Calculated properties

## double perovskite caesium silver antimony bromide in Fm-3m
DFT (PBE) results
bulk modulus: 21 GPa

## TiAlN2 in R3m
PET-MAD-S 1.6 (machine-learned potential) results
bulk modulus: 195 GPa